First-principles data

Q: What does r2SCAN meta-GGA give for tetragonal Sr2Ag3Ga4Al [P-4m2, #115]?
A: The ρλ product along the least favorable axis is 26.7 ×10⁻¹⁶ Ω m².

Q: What does r2SCAN meta-GGA give for monoclinic Pd2Cu2As [C2/c, #15]?
A: The ρλ product along the least favorable axis is 21.1 ×10⁻¹⁶ Ω m².

Task: estimate the r2SCAN meta-GGA result for orthorhombic Ir2In3 [Immm, #71].
Answer: ρλ product along the least favorable axis 18.8 ×10⁻¹⁶ Ω m²

Q: What does r2SCAN meta-GGA give for monoclinic La3Pd4In2 [C2/m, #12]?
A: The ρλ product along the least favorable axis is 26.4 ×10⁻¹⁶ Ω m².

Q: What does r2SCAN meta-GGA give for tetragonal ZrPd7Sb2 [I4/mmm, #139]?
A: The ρλ product along the least favorable axis is 40.6 ×10⁻¹⁶ Ω m².

Q: What does r2SCAN meta-GGA give for orthorhombic PdPtCu14 [Amm2, #38]?
A: The ρλ product along the least favorable axis is 11.7 ×10⁻¹⁶ Ω m².

Task: estimate the r2SCAN meta-GGA result for hexagonal SrPd6Sn4 [P-6m2, #187].
Answer: ρλ product along the least favorable axis 26.0 ×10⁻¹⁶ Ω m²

Q: What does r2SCAN meta-GGA give for Ti2VFe [P4/mmm]?
A: The ρλ product along the least favorable axis is 21.0 ×10⁻¹⁶ Ω m².